Simulation summary

[r²SCAN] In2Ni6Sc3 (Im-3m): density of states at the Fermi level = 0.59 per eV per atom
[r2SCAN+rVV10 shifted to the HSE06 gap] RbCuS (Pnma): static refractive index n(0) = 1.91, ε_inf = 3.65, index of refraction at 589 nm = 2.02, long-wavelength birefringence = 0.290, Δn(589 nm) = 0.436, reciprocal dispersive power = 8.5
[r²SCAN] V6NiRu (Pm-3): 3d-projected local density of states at the Fermi level per eV per vanadium atom = 0.70, 3d-projected local density of states at the Fermi level per eV per nickel atom = 0.71, 4d-projected local density of states at the Fermi level per eV per ruthenium atom = 0.16
[r2SCAN+U+rVV10] V3SeCl7 (Cm): 300 K effective density of valence-band states NV = 3.1e+20 cm^-3, VB1–VB2 splitting in the spin channel of the VBM = 0.00 eV
[r²SCAN] Pd9RhMg2 (P4/mmm): average volume per atom = 15.0 Å^3/atom
[r²SCAN] Ga5ZnSc (P4/mmm): ρλ product along the least favorable axis = 12.7 ×10⁻¹⁶ Ω m²
[r²SCAN] Zn6CuCa2 (P-3m1): average volume per atom = 17.9 Å^3/atom
[HSE06] BaZnSe2 (Pmc21): calculated Eg (direct) = 1.99 eV, calculated band gap with SOC = 1.89 eV
[r²SCAN] AuMgAs (F-43m): calculated band gap with SOC = 0.00 eV
[r²SCAN] ZnCuBa2Sb2F14 (C2/c): net magnetization = 0.038 T
[r²SCAN] MoNpCdO6 (P4_2nm): net magnetic moment μ = 0.00 μB per atom
[r²SCAN] PdLa2LiO6 (P2_1/c): net magnetic moment μ = 0.10 μB per atom
[r²SCAN] stannite-type CoCu2SiS4: electron effective mass in the ab plane = 3.3 mₑ, c-axis electron effective mass = 3.0 mₑ
[r²SCAN] Al3Zr5 (I4/mcm): average QTAIM atomic volume of Zr = 18.7 Å³, average QTAIM atomic volume of Al = 24.1 Å³
[HSE06] ZrNp2Tl2Se6 (C2/m): calculated electronic band gap = 1.09 eV
[r²SCAN] Al2IrCa (Pnma): shortest Ir–Al bond length = 2.53 Å, shortest Ca–Ir bond length = 2.88 Å